Crystal & Space group & Functional & Average volume per atom [Å³ per atom] \\
\hline
Hf3TiPd2 & P4mm & GGA-PBEsol & 18.0 \\